Calculated properties

Within HSE06 hybrid DFT, monoclinic Cu$_6$Ni$_5$Rh (space group P2/m) (remark: doubtful: the cells may be in different spin or electronic states, so their differences needn't come from the stated change) is found to have a magnetization M of 0.40 μB per atom.
A neutral scandium vacancy defect in cubic InSc$_3$ (space group Pm-3m) (scandium-rich, 32 atoms/cell) was studied in DFT-LDA (remark: doubtful: it includes the strain energy of another functional's geometry), where its defect formation enthalpy ΔH$_f$ equals 1.56 eV.
Manganese at the niobium position in rhombohedral NbKO$_3$ (substituted fraction x = 1/7) was studied in r2SCAN-L (remark: doubtful), where its total magnetic moment per cell equals 3.998 μB.
TiGeO4 (space group P21212) was studied in DD-PBE0, where its calculated widest DOS gap near the Fermi level E$_F$ equals 3.858 eV and its calculated HOMO-LUMO gap equals 3.858 eV.
Within HISS, the (010) surface of Ag4SiSe4 (space group Cm) (13.2 Å film) is found to have a calculated band gap of 0.78 eV.
Within GGA-PBEsol, Si4CSn2Ge (space group P-4m2) is found to have a V/N of 20.5 Å³/atom.
Within LC-ωPBE, orthorhombic Sn$_2$ZnMg$_3$O$_8$ (space group Imm2) is found to have a calculated widest DOS gap near the Fermi level E$_F$ of 9.917 eV and a calculated HOMO-LUMO gap of 9.917 eV.
A neutral hafnium antisite on the zirconium site (site 1 of 2) in rhombohedral MoZr$_2$HfC$_4$ (space group R3m) (32-atom supercell) was studied in r2SCAN-L, where its density of states within about 0.4 eV of the Fermi energy equals 0.250 states/eV per atom.
Ag substituting for Pd in Sc4RhPd2Ga (space group R-3m) (1 in 8) was studied in r2SCAN meta-GGA, where its density of states within about 0.4 eV of the Fermi energy equals 0.560 states/eV per atom.
Within OFR2, a neutral N vacancy (next to 6 Zr) in HfZr3N4 (space group P-6m2) (32-atom cell, from the pure elements) (remark: doubtful: it includes the strain energy of another functional's geometry) is found to have a defect formation enthalpy ΔH$_f$ of 3.82 eV.
Within GGA-PBEsol, orthorhombic ordered AlP$_{0.8}$Sb$_{0.2}$ (space group Imm2) is found to have a calculated band gap of 0.40 eV.
A neutral indium vacancy defect in hexagonal InCaGe (space group P6$_3$/mmc) (36-atom cell, chemical potentials of the pure elements) was studied in r2SCAN meta-GGA, where its defect formation enthalpy ΔH$_f$ equals 0.52 eV.